We ran DFT-r2SCAN on an O atom (bonded to 4 In at 2.11 to 2.42 Å) in amorphous multicomponent oxide with In, Ga and Zn cations in a mole ratio of 4:2:3 (defect-free quenched configuration #6) (remark: such values missed their lab check; a learned potential made the glass) and found that its electric quadrupole coupling constant C_Q of the O-17 nucleus is -2.70 MHz and its ηQ is 0.17.

When an O atom (bonded to 1 In, 1 Ga and 2 Zn; 3.03 Å from the defect) at an O vacancy holding two H (charge 0; as two H on metals; the missing O was bonded to 3 In and 1 Zn; nearest metals In at 2.1 Å, Zn at 2.3 Å, In at 2.5 Å, In at 2.6 Å and Zn at 3.4 Å) in amorphous multicomponent oxide with In, Ga and Zn cations in a mole ratio of 1:1:2 is calculated with HSE06 on r2SCAN geometries (remark: such values missed their lab check; a learned potential made the glass; includes a lasting rearrangement of the glass), the electric quadrupole coupling constant C_Q of the O-17 nucleus is -3.21 MHz.

We ran LAK on r2SCAN geometries on an O atom (bonded to 2 In and 1 Ga; to 3 In and 1 Ga without the defect; 3.63 Å from the defect) at interstitial H (charge -1; as a hydroxyl; nearest metals Zn at 2.6 Å, In at 2.8 Å, In at 2.9 Å, In at 3.1 Å and In at 3.1 Å) in amorphous multicomponent oxide with In, Ga and Zn cations in a mole ratio of 5:1:3 (remark: such values missed their lab check; a learned potential made the glass; metals trap two of the electrons, and in HSE06 such forms are almost never as stable as charge +1; includes a lasting rearrangement of the glass) and found that its electric quadrupole coupling constant C_Q of the O-17 nucleus is -4.45 MHz.

When an O atom (bonded to 1 In and 2 Ga at 1.87 to 2.11 Å) (the higher in coupling of 2 such) in amorphous InGaO_x (In/Ga = 1/5) (defect-free quenched configuration #1) is calculated with DFT-r2SCAN (remark: such values missed their lab check; a learned potential made the glass), the electric quadrupole coupling constant C_Q of the O-17 nucleus is 5.28 MHz and the ηQ is 0.13.

We ran HSE06 on r2SCAN geometries on an O atom (bonded to 2 Ga and 2 Zn; 3.42 Å from the defect) at an O vacancy holding two H (charge +2; as one H on metal and a hydroxyl; the missing O was bonded to 2 Ga and 1 Zn; nearest metals Ga at 2.0 Å, Zn at 2.1 Å, Ga at 2.5 Å, Ga at 3.1 Å and In at 3.4 Å) in amorphous InGaZnO4 (remark: such values missed their lab check; a learned potential made the glass) and found that its electric quadrupole coupling constant C_Q of the O-17 nucleus is 3.27 MHz.

We ran HSE06 on r2SCAN geometries on an O atom (bonded to 2 In and 1 Zn; to 4 In without the defect; 2.53 Å from the defect) at interstitial H (charge -1; as H on metal; nearest metals In at 1.9 Å, In at 1.9 Å, In at 2.8 Å, Zn at 3.0 Å and Zn at 3.2 Å) in amorphous multicomponent oxide with In, Ga and Zn cations in a mole ratio of 5:1:6 (remark: such values missed their lab check; a learned potential made the glass; usually not the lowest form at this charge) and found that its electric quadrupole coupling constant C_Q of the O-17 nucleus is -4.55 MHz.

When an O atom (bonded to 3 In and 1 Zn at 2.15 to 2.39 Å) in amorphous In-Ga-Zn oxide (In:Ga:Zn = 1:1:4) (defect-free, quenched sample 4) is calculated with HSE06 on r2SCAN geometries (remark: such values missed their lab check; a learned potential made the glass), the electric quadrupole coupling constant C_Q of the O-17 nucleus is 1.57 MHz.

We ran HSE06 on r2SCAN geometries on an O atom (bonded to 3 Ga; 2.78 Å from the defect) at an O vacancy (charge +2; the missing O was bonded to 2 In and 1 Ga; nearest metals Ga at 2.1 Å, In at 2.4 Å, In at 2.7 Å, Ga at 3.0 Å and Ga at 3.4 Å) in amorphous InGaO_x (In/Ga = 1/2) (remark: such values missed their lab check; a learned potential made the glass) and found that its electric quadrupole coupling constant C_Q of the O-17 nucleus is 6.25 MHz.

We ran HSE06 on r2SCAN geometries on an O atom (neighbours Ga at 1.79 Å (which has 4 O), Zn at 1.91 Å (4 O), In at 2.16 Å (4 O); 3.14 Å from the defect) at an O vacancy holding one H (charge -1; as H on metal; the missing O was bonded to 1 In and 2 Ga; nearest metals Ga at 1.8 Å, Ga at 1.8 Å, In at 2.1 Å, Ga at 3.6 Å and Ga at 3.6 Å) in amorphous multicomponent oxide with In, Ga and Zn cations in a mole ratio of 2:3:1 (remark: such values missed their lab check; a learned potential made the glass; it may ionize in a larger cell; metals trap two of the electrons, and in HSE06 such forms are almost never as stable as charge +1) and found that its electric quadrupole coupling constant C_Q of the O-17 nucleus is -4.05 MHz and its ηQ is 0.34.

We ran LAK on r2SCAN geometries on an O atom (bonded to 1 In, 1 Ga and 1 Zn; 2.79 Å from the defect) at an O vacancy holding one H (charge -1; as H on metal; the missing O was bonded to 2 Ga and 1 Zn; nearest metals Zn at 1.2 Å, Ga at 1.8 Å, Ga at 2.2 Å, Zn at 3.1 Å and Zn at 3.6 Å) in amorphous multicomponent oxide with In, Ga and Zn cations in a mole ratio of 1:3:2 (remark: such values missed their lab check; a learned potential made the glass; metals trap two of the electrons, and in HSE06 such forms are almost never as stable as charge +1; includes a lasting rearrangement of the glass) and found that its electric quadrupole coupling constant C_Q of the O-17 nucleus is 4.14 MHz.

When an O atom (of a hydroxyl; neighbours Zn at 1.94 Å (which has 4 O), In at 2.33 Å (4 O), In at 2.47 Å (7 O); H at 0.976 Å; 0.98 Å from the defect) at interstitial H (charge -1; as a hydroxyl; nearest metals Zn at 2.4 Å, Zn at 2.5 Å, In at 2.6 Å, In at 2.6 Å and In at 2.8 Å) in amorphous In-Zn oxide (In:Zn = 1:2) is calculated with LAK on r2SCAN geometries (remark: such values missed their lab check; a learned potential made the glass; it may ionize in a larger cell; metals trap two of the electrons, and in HSE06 such forms are almost never as stable as charge +1; includes a lasting rearrangement of the glass), the electric quadrupole coupling constant C_Q of the O-17 nucleus is -5.99 MHz and the ηQ is 0.25.

When an O atom (bonded to 3 Ga at 1.84 to 2.01 Å) (the lower in coupling of 2 such) in amorphous Ga2O3 (defect-free, quenched sample 3) is calculated with r2SCAN with semicore states (remark: such values missed their lab check; a learned potential made the glass), the electric quadrupole coupling constant C_Q of the O-17 nucleus is 5.08 MHz.